Simulation summary

Formula  Symmetry  System  Functional  Remark  Result
RuNiGeSi  P21  (001) surface, 14.1 Å film  PBEsol  -  mean distance to the nearest neighbour 2.369 Å; distance between the film's outermost nuclei 13.22 Å; shortest distance between two atoms 2.273 Å
Bh CoPt  P-6m2  (11-20) surface, 8.0 Å film  PBEsol  -  mean distance to the nearest neighbour 2.465 Å; distance between the film's outermost nuclei 6.721 Å; shortest distance between two atoms 2.385 Å
CrCo intermetallic  P4/mmm, No. 123  (110) surface, 8.6 Å thick layer  PBEsol  doubtful  mean distance to the nearest neighbour 2.380 Å; distance between the film's outermost nuclei 6.760 Å; shortest distance between two atoms 2.345 Å
Zn$_5$S$_3$Se$_2$(11-20) surface  R3m, No. 160  3.8 Å thick layer  LDA  -  mean distance to the nearest neighbour 2.251 Å; distance between the film's outermost nuclei 2.514 Å; shortest distance between two atoms 2.212 Å
Ga$_2$In$_3$P$_3$As$_2$(11-20) surface  R3m, No. 160  4.1 Å thick layer  PBEsol  -  mean distance to the nearest neighbour 2.425 Å; distance between the film's outermost nuclei 2.879 Å; shortest distance between two atoms 2.287 Å
MnPdTe2  P-3m1  (11-20) surface, 4.1 Å film  PBEsol  -  mean distance to the nearest neighbour 2.628 Å; distance between the film's outermost nuclei 2.642 Å; shortest distance between two atoms 2.616 Å
MgSiTe3  R3m  sheet, 3 layers  rVV10  -  mean distance to the nearest neighbour 2.824 Å; height between the outermost atoms 27.69 Å; mean spacing of the layers 10.31 Å
monoclinic indium(II) selenide  C2/m, No. 12  2D form, 3-layer  PBE+D3(BJ)  -  mean distance to the nearest neighbour 2.690 Å; height between the outermost atoms 12.19 Å; mean spacing of the layers 4.466 Å